Calculated properties

YRh3B2 (P6/mmm) by DFT (r2SCAN) -> quadrupole coupling size (B) 0.407 MHz, highest NQR line (B) 0.204 MHz
La4MnZn (C2/m) by DFT (r2SCAN) -> formation energy -0.06 eV/atom
Sc5Ni2Pd (I4/mcm) by DFT (r2SCAN) -> quadrupole coupling size (Pd) 20.4 MHz, highest NQR line (Pd) 6.12 MHz
K3TiF6 (P-1) by r2SCAN+U -> shear modulus 8.9 GPa, Young's modulus 24.6 GPa, Poisson ratio 0.39, density 2.74 g/cm³, hydrostatic bulk modulus 34.8 GPa, universal anisotropy index 7.3
CaHfCu4Al2 (P-6m2) by DFT (r2SCAN) -> interband ε2 (3 eV) 12, interband ε2 (5 eV) 7.1
BaRhIn (P21/c) by DFT (r2SCAN) -> bulk modulus 32 GPa
KSeF6 (R-3m) by r2SCAN shifted to the HSE06 gap -> refractive index at 589 nm (across c) 1.07, refractive index at 589 nm (along c) 0.42
cobalt metavanadate (P21/c) by hybrid DFT (HSE06) -> calculated band gap 2.62 eV
C10H10BrClN2OS (P-1) by r2SCAN+rVV10 -> electrons per atom (filled shells, C 2p) 2.7, band centre from the valence band top (filled shells, C 2p) -5.42 eV, electrons per atom (filled shells, H 1s) 0.6, band centre from the valence band top (filled shells, H 1s) -6.42 eV, electrons per atom (filled shells, O 2p) 4.6, band centre from the valence band top (filled shells, O 2p) -4.03 eV
Ba6Ge5N2 (Pmmn) by DFT (r2SCAN) -> volume 29.5 Å³/atom
ordered CaPt2In0.5Ga1.5 (P-4m2) by DFT (r2SCAN) -> unscreened plasma energy of free electrons 4.04 eV, least unscreened plasma energy over polarisations 3.55 eV, lowest plasmon 12.62 eV, plasmonic quality −ε1/ε2 at 633 nm 0.71, sunlight absorbed by an opaque piece 34 %, daylight through a 10 nm film 32 %
Nd5Fe2B6 (R-3m) by DFT (r2SCAN) -> plasma frequency 1.49 eV, rms Fermi velocity 1.87 ×10⁵ m/s, resistivity times mean free path 43.8 ×10⁻¹⁶ Ω m², lowest plasma frequency 1.35 eV, highest plasma frequency 1.56 eV, resistivity times mean free path along best axis 40.9 ×10⁻¹⁶ Ω m²